Simulation summary

r2SCAN+rVV10 run on Ga adatom on freestanding h-BN monolayer with one B vacancy and 3 O substituents on its rim, at the site where it adsorbs (remark: this method missed its lab check) finished: out-of-plane distance from the center plane of the sheet = 2.35 Å